Q: What does HSE06 give for hexagonal MnRbCl3?
A: The calculated band gap Eg is 5.5 eV.

Q: What does r²SCAN give for KNaBa2F6 (space group P21/m)?
A: The calculated band gap Eg is 6.4 eV.

Task: estimate the HSE06 result for β-NiO2H2.
Answer: calculated band gap Eg 4.9 eV
Measurements on it find an optical gap of 3.7 eV (approximate, p-type, discharged electrode material, optical absorption).

Q: What does r²SCAN+rVV10 give for ordered CoSe0.75S1.25 (space group R3, #146)?
A: The calculated band gap Eg is 0.0 eV.

Task: estimate the HSEsol result for Cd2GeSe4 (space group Pnma).
Answer: calculated band gap Eg 1.3 eV

Q: What does r²SCAN give for IrRe (space group P4/mmm, #123)?
A: The calculated band gap Eg is 0.0 eV.

Q: What does HSE06 give for In2MgPo4 (space group I-42m, #121)?
A: The calculated band gap Eg is 0.5 eV.

Q: What does r²SCAN+rVV10 give for ScZr2ICl6 (space group P312)?
A: The calculated band gap Eg is 0.0 eV.

Q: What does r²SCAN give for PtRe3Hf9Si (space group P6_3/mmc, #194)?
A: The calculated band gap Eg is 0.0 eV.

Task: estimate the r²SCAN+rVV10 result for Rb2Te2 (space group Immm).
Answer: calculated band gap Eg 0.4 eV

Q: What does GW (G₀W₀@HSE06) give for NaBaSeF (space group P4/nmm) (start: HSE06)?
A: The calculated band gap Eg is 5.0 eV.

Task: estimate the HSE06 result for NaSb (space group I4_1/acd, #142).
Answer: calculated band gap Eg 0.0 eV
Experiment gives NaSb (P21/c) a band gap of 0.82 eV.